{"compound": "As-on-Si defect in atomic layer 3 (site 1, next to 4 Si atoms) of the Si/amorphous Ti0.33Si0.67 junction, sample 4", "method": "DFT-r2SCAN", "dopant-induced volume change [Å³]": -0.174, "energy retained once the dopant has been removed [eV]": -0.00010, "absolute residual ΔV after dopant removal [Å³]": 0.15}
{"compound": "As dopant occupying the Ge position surrounded by 5 Ti and 2 Si within amorphous Ti0.50(Si,Ge)0.50 in contact with Si0.5Ge0.5 (site 6 of sample 6)", "method": "DFT-r2SCAN", "dopant-induced volume change [Å³]": 0.364, "energy retained once the dopant has been removed [eV]": 0.0013, "absolute residual ΔV after dopant removal [Å³]": 0.12}